Computed values

Compound, Functional, Remark, Formation energy [eV atom⁻¹]
amorphous As44S56, r²SCAN+D3, a learned potential made the glass, -0.0551
amorphous Si67Al22Sr11 oxide, r2SCAN, a learned potential made the glass, -3.011
melt-quenched amorphous 72.6SiO2·14.6Ta2O5·12.7Al2O3, r2SCAN, a learned potential made the glass, -2.938
melt-quenched amorphous 76.3SiO2·15.6Ta2O5·8.1TiO2, r2SCAN, a learned potential made the glass, -2.934
melt-quenched amorphous Ge25Sb25Te26Se24, r²SCAN+D3, a learned potential made the glass, -0.0414
melt-quenched amorphous Ge30Si10Se22.8S37.2, r²SCAN+D3, a learned potential made the glass, -0.314
melt-quenched amorphous Ge31Se58S11, r²SCAN+D3, a learned potential made the glass, -0.183
amorphous Al38Si36La26 oxide, r2SCAN, a learned potential made the glass, -3.227
amorphous Si58La26Al16 oxide, r2SCAN, a learned potential made the glass, -3.182
melt-quenched amorphous Si0.76La0.15Al0.09O1.344N0.357, r2SCAN, a learned potential made the glass, -2.605
melt-quenched amorphous Al0.36Si0.35Sc0.29O1.198N0.318, r2SCAN, a learned potential made the glass, -2.772
amorphous As15Ga6S79, r²SCAN+D3, a learned potential made the glass, -0.0646